| formula | space group | method | result | experiment |
|---|---|---|---|---|
| CeSe2I2 | C2/m | r2SCAN+rVV10 | energy above the hull (EAH) 39 meV/atom; cohesive energy Ec 3.77 eV/atom; crystal density 5.05 g/cm³; formation energy with SOC -1.234 eV/atom | - |
| Sc4Mg3In | I4/mmm | DFT (r2SCAN) | optical reflectivity R at 450 nm 53 %; optical reflectivity R at 550 nm 55 %; optical reflectivity R at 633 nm 55 %; optical reflectivity R at 650 nm 56 % | - |
| orthorhombic CuTa2O6 | Pmmm | DFT (r2SCAN) | electron effective mass along the a axis 0.81 m_e; electron effective mass along the c axis 1.3 m_e; electron mass parallel to the b-axis 2.4 m_e | - |
| CaCuGa4 | Cmcm | DFT (r2SCAN) | minimum Cu–Ga interatomic distance 2.42 Å; nearest-neighbour spacing d(Ga–Ga) 2.64 Å; minimum Ca–Ga interatomic distance 2.91 Å | - |
| Ba2InAl | Imm2 | DFT (r2SCAN) | σ_abs/V for a small spherical nanoparticle in water at λ = 400–700 nm 17 μm²/μm³; σ_abs/V for a small spherical nanoparticle in water at λ = 700–1350 nm 6.8 μm²/μm³ | - |
| CsPdI2Br6 | C2 | hybrid DFT (HSE06) | calculated lowest direct bandgap 1.33 eV | - |
| La3RhPd2In3 | P-62m | DFT (r2SCAN) | ε2^inter(0.5 eV) 86; ε2^inter(0.75 eV) 38; ε2^inter(1 eV) 29; ε2^inter(1.25 eV) 23; ε2^inter(1.5 eV) 17; ε2^inter(2 eV) 14 | - |
| CsCuAm2Se4 | Cmcm | r2SCAN+rVV10 | plasma frequency 1.30 eV; Fermi-surface rms average of vF 1.70 ×10⁵ m/s; ρ0λ product 54.4 ×10⁻¹⁶ Ω m²; ωp,min 0.88 eV; maximum plasma energy ħω_p 1.65 eV; product of bulk resistivity and mean free path (ρ0λ) along the optimal axis 36.2 ×10⁻¹⁶ Ω m² | - |
| LaPdAu | P-62m | DFT (r2SCAN) | modulus of rigidity (G) 25.9 GPa; E 71.1 GPa; Poisson ratio 0.37; crystal density 10.9 g/cm³; B 91.3 GPa; universal anisotropy index (5G_V/GR + KV/KR − 6) 0.21 | - |
| Sr2Pd5As4 | Fmmm | DFT (r2SCAN) | N(EF) 0.40 per eV per atom | - |
| ScMgInSn | Pmmm | DFT (r2SCAN) | Fermi-level DOS projected onto Sc 3d orbitals (per eV per Sc atom) 0.79; Fermi-level DOS projected onto In 5s orbitals (per eV per In atom) 0.097; Fermi-level DOS projected onto In 5p orbitals (per eV per In atom) 0.31; Fermi-level DOS projected onto Sn 5s orbitals (per eV per Sn atom) 0.079; Fermi-level DOS projected onto Sn 5p orbitals (per eV per Sn atom) 0.25 | - |
| Ni5Cu2Zn | I4/mmm | DFT (r2SCAN) | plasma frequency 4.78 eV; Fermi-surface rms average of vF 3.68 ×10⁵ m/s; ρ0λ product 9.76 ×10⁻¹⁶ Ω m²; ωp,min 4.55 eV; maximum plasma energy ħω_p 4.90 eV; product of bulk resistivity and mean free path (ρ0λ) along the optimal axis 9.04 ×10⁻¹⁶ Ω m² | - |
| Zn3MnFe8O16 | P-4m2 | r2SCAN+U | splitting between the top valence band and the next same-spin band 0.00 eV | - |
| CsAm(SO4)2 | P-3 | hybrid DFT (HSE06) | calculated lowest direct bandgap 3.51 eV | - |
| HfPdIn2 | P4/mmm | DFT (r2SCAN) | bulk modulus 119 GPa | - |
| pyrargyrite (silver thioantimonite) | R3c | r2SCAN shifted to the HSE06 gap | RI at 589 nm (polarization ⊥ c) 3.16; n (E ∥ c, λ = 589 nm) 2.95 | refractive index = 2.86 (single crystal, at 1060 nm, in the basal plane, 293 K), refractive index = 2.88 (pyrargyrite, at 589 nm, along c) |